Simulation summary

1. Pd₂Ni₇La₃ [R3̄m]: r2SCAN meta-GGA ΔE_f -0.35 eV atom⁻¹
2. PuNiCs₂O₆ [C2/m]: r2SCAN+U ΔE_f -1.91 eV atom⁻¹